formula	case	theory	remark	result
Ca on Ga's site with added H near the interface of Al2O3 on GaN(0001)	Ga-face GaN(0001)/Al2O3, interface no. 1, 3.3 Å on the GaN side	r²SCAN	one site in one model; its depth differs with its charge; not checked against measurements	binding energy of H relative to a free H atom (positive if bound), charge state 0 before and after binding 3.86 eV; H BE w.r.t. isolated atom (Fermi level at GaN VB maximum, positive = bound) 3.84 eV; H binding energy Eb (free-atom reference, positive if bound, EF at GaN midgap) 3.00 eV; H binding energy relative to the gas-phase atom (positive when bound, electron chemical potential at the GaN CBM) 1.82 eV
N_O + H near the interface of amorphous Al2O3 on amorphous InGaZnO4	distance from interface 2 into the amorphous InGaZnO4: 6.6 Å	HISS	one site in one model; includes a wider rearrangement of the stack; an unsure charge correction; the passivant doesn't stay bonded at the defect; its depth differs with its charge; not checked against measurements	energy gain on capture of a free H atom (positive if bound), Fermi level at the a-InGaZnO4 valence band maximum 5.80 eV; binding energy with respect to atomic H (positive = exothermic binding) at EF = EV + Eg/2 of amorphous InGaZnO4 4.03 eV
near-interface V_O–H complex for SiO2 on polar-face 4H-SiC	in a-SiO2 3.1 Å from interface 1, the Si-face 4H-SiC(0001)/a-SiO2 interface	HSE06	one site in one model; the passivant doesn't stay bonded at the defect; not checked against measurements	binding energy of H relative to a free H atom (positive if bound), charge state +2 before and after binding 2.01 eV
defect complex of an oxygen vacancy and an added hydrogen atom near the a-ZrO2/a-Al2O3 heterointerface	distance from interface 1 into the amorphous ZrO2: 5.4 Å	HSE06	one site in one model; includes a wider rearrangement of the stack; its depth differs with its charge; not checked against measurements	binding energy of H relative to a free H atom (positive if bound), charge state 0 before and after binding 2.94 eV; binding energy of H relative to a free H atom (positive if bound), Fermi level at the CBM of amorphous ZrO2 3.73 eV
Cu on Ga's site with added H near the interface of amorphous HfO2 on amorphous InGaZnO4	3.1 Å into the amorphous InGaZnO4 from interface 1	HSE06	one site in one model; not checked against measurements	binding energy of H relative to a free H atom (positive if bound), charge state 0 before and after binding 5.02 eV; energy gain on capture of a free H atom (positive if bound), Fermi level at the a-InGaZnO4 valence band maximum 5.90 eV; binding energy with respect to atomic H (positive = exothermic binding) at EF = EV + Eg/2 of amorphous InGaZnO4 5.02 eV; binding energy of H relative to a free H atom (positive if bound), Fermi level at the CBM of amorphous InGaZnO4 3.71 eV
C_O + H near the interface of amorphous Al2O3 on amorphous In3GaZn2O8	distance from interface 1 into the amorphous In3GaZn2O8: 2.3 Å	HISS	one site in one model; includes a wider rearrangement of the stack; an unsure charge correction; the passivant doesn't stay bonded at the defect; its depth differs with its charge; not checked against measurements	energy gain on capture of a free H atom (positive if bound), Fermi level at the a-In3GaZn2O8 valence band maximum 5.81 eV; binding energy with respect to atomic H (positive = exothermic binding) at EF = EV + Eg/2 of amorphous In3GaZn2O8 4.22 eV
N on Si's site with added H near the interface of SiO2 on Si0.75Ge0.25(001) strained to Si	distance from interface 1 into the Si0.75Ge0.25: 2.4 Å	HISS	one site in one model; includes a wider rearrangement of the stack; not checked against measurements	binding energy of H relative to a free H atom (positive if bound), charge state +1 before and after binding 2.46 eV; binding energy of H relative to a free H atom (positive if bound), charge state 0 before and after binding 2.41 eV; binding energy of H relative to a free H atom (positive if bound), charge state -1 before and after binding 2.47 eV; H BE w.r.t. isolated atom (Fermi level at Si0.75Ge0.25 VB maximum, positive = bound) 2.46 eV; H binding energy Eb (free-atom reference, positive if bound, EF at Si0.75Ge0.25 midgap) 2.41 eV; H binding energy relative to the gas-phase atom (positive when bound, electron chemical potential at the Si0.75Ge0.25 CBM) 2.47 eV
N_O + H near the interface of amorphous HfO2 on amorphous InGaZn4O7	distance from interface 1 into the amorphous InGaZn4O7: 0.5 Å	HSE06	one site in one model; the defect moves or rebonds away from this site; its depth differs with its charge; the passivant doesn't stay bonded at the defect; includes a wider rearrangement of the stack; not checked against measurements	energy gain on capture of a free H atom (positive if bound), Fermi level at the a-InGaZn4O7 valence band maximum 4.66 eV; binding energy with respect to atomic H (positive = exothermic binding) at EF = EV + Eg/2 of amorphous InGaZn4O7 3.42 eV